Computed values

Q: What does PBE give for BeCdSi2P4 in I-4, No. 82?
A: The density ρ is 3.27 g/cm^3, the energy above the convex hull of competing phases is 47 meV/atom and the atomisation energy per atom is 3.70 eV per atom.

Task: estimate the r2SCAN+U result for Mn2TiO4 in R3m.
Answer: highest magnetic moment on any atom 4.07 μ_B, μ_0M_s 0.00 T and magnetic energy difference ΔE = E_other − EFM (lowest-energy other order) -49.1 meV per magnetic atom
As measured, Mn2TiO4 (inverse spinel, Fd-3m) has a saturation moment per atom of 0.071 μB (0 K). As measured, Mn2TiO4 (α, P4122) has an ordered moment of 4.9 μB (for Mn, Mn I site, neutron diffraction).

Q: What does r2SCAN+rVV10 give for CaZn(CO3)2 in R-3?
A: The ΔEf is -2.05 eV per atom.

Task: estimate the r2SCAN+rVV10 result for La3GaBr3 (lanthanum gallium bromide) in Pm-3m, No. 221.
Answer: density ρ 5.29 g/cm^3, energy above the convex hull of competing phases -36 meV/atom, atomisation energy per atom 4.49 eV per atom and N(EF) 0.23 per eV per atom